Computed values

loss of one F atom from adsorbed Al(CH3)ClF to the surface, forming Al(CH3)Cl* and F*, on Al-terminated RuAl(100) was studied in rev-vdW-DF2 (remark: this method puts whole depositions too far uphill), where its ΔE_rxn (species adsorbed separately) equals 0.76 eV.
Within PBE0-D3(BJ) on r²SCAN+rVV10 geometries, the reaction Mg-O + HF → Mg-F + H-O of one molecule with one Mg-O bond in amorphous MgSiO3 network (at one 3.05 Å bond picked as typical, with the attacked Mg bonded to 5 O, and the leaving O to 2 Si at angles of 77° and 149° to the bond) (remark: the same calculation in r2SCAN+rVV10 missed its lab check on reaction energies; a learned potential made the glass; other bonds change too; the search is unsure in glasses with a metal; the attacked bond doesn't fully break; counted from a lower form of the glass) is found to have a reaction energy relative to the gas-phase molecule and the pristine glass (negative = exothermic) of 0.41 eV.
the TiSi2(131) surface step SiCl2I2(ad) → SiCl2I(ad) + I(ad) (Strukturbericht C54, Si/Ti-terminated, cell edges a < b < c) was studied in optB88-vdW//rev-vdW-DF2 (remark: not checked against measurements; an adsorbate has partly split), where its ΔE_rxn (species adsorbed separately) equals -1.36 eV.
Within optB88-vdW//rev-vdW-DF2, the reaction C5H6* → C5H5* + H* on the Ru(10-11) surface (remark: not checked against measurements) is found to have a ΔE_rxn (species adsorbed separately) of -0.61 eV.
Within RPBE//rev-vdW-DF2, the reaction Al(CH3CH(CH3)O)(CH3)2* → Al(CH3CH(CH3)O)(CH3)* + CH3* on Al-terminated γ-TiAl(110) (remark: this method puts whole depositions too far uphill) is found to have a ΔE_rxn (species adsorbed separately) of -0.16 eV.
Within HSE06-D3(BJ)//r²SCAN+rVV10, the reaction Sb (adatom) + As (top layer) → Sb (top layer) + As (adatom) (an adatom's exchange into the top layer) on clean Si(001)-2×1, with its top layer of As (2.36 nm² cell) (remark: not checked against measurements; its electronic state is in doubt) is found to have a reaction energy ΔE of 1.29 eV.
The reaction H* + H* → H2(g) (recombinative desorption) at the two atoms of one dimer (C-H and C-H) on H-covered diamond(001)-2×1 (periodic surface cell, 1.01 nm²) was studied in RPBE//r²SCAN+rVV10 (remark: not checked against measurements), where its net reaction energy to the desorbed, separated products equals 3.36 eV, its ΔE(ads. products), pre-desorption reaction energy equals 3.37 eV and its desorption energy of the gaseous product equals -0.01 eV.
Within rev-vdW-DF2, the reaction CH3N(C)CCHN(CH2)CH2* → CH2N(CH2)CHC* + CH3NC* on Ni-terminated δ-Ni2Si(100) (axes b < a < c) (remark: not checked against measurements) is found to have a ΔE_rxn (species adsorbed separately) of -0.17 eV.